Calculated properties

crystal	case	theory	remark	result
vitreous Ta3N5	one He atom	transition-state theory on PBE0-D3(BJ) on r²SCAN+rVV10 geometries	not checked against measurements; a learned potential made the glass; uncertain by an order of magnitude or more; a real film may be far more permeable	log10 P (P in mol m⁻¹ s⁻¹ Pa⁻¹, dilute gas, 25 °C, median of 5 cells) -43.1; log10 P (P in mol m⁻¹ s⁻¹ Pa⁻¹, dilute gas, 200 °C, median of 5 cells) -32.1; log10 P (P in mol m⁻¹ s⁻¹ Pa⁻¹, dilute gas, 400 °C, median of 5 cells) -26.6
amorphous Ga2O3	Ga atom (bonded to 4 O at 1.81 to 1.86 Å), defect-free, quenched sample 7	r²SCAN	such values missed their lab check; a learned potential made the glass	⁷¹Ga QCC (C_Q) 16.8 MHz; EFG asymmetry parameter η 0.65
SiH2Br2* → SiH2Br* + Br* on Mo(111)	-	r²SCAN+rVV10//rev-vdW-DF2	the same calculation in rev-vdW-DF2 missed its lab check; it probably has a faster way to split; the saddle is mainly another motion than the bond's breaking; further bonds break past the saddle	activation energy from the adsorbed reactant 0.03 eV; apparent activation energy relative to the gas-phase reactant -0.99 eV
bare AlN(10-10)	ordered monolayer of the phosphonic acid C10H6F17O3P (R-PO(OH)2 → RPO3H* + H*, R = 1H,1H,2H,2H-perfluorodecyl, H* on a surface anion), 3.24 molecules per nm², 1 per cell	optB88-vdW on rev-vdW-DF2 geometries	this kind of calculation missed its lab check; such changes were mostly too negative; protons moved, so the layer isn't quite the equation's product	ΔΦ (vacuum level shift, no band bending) 2.67 eV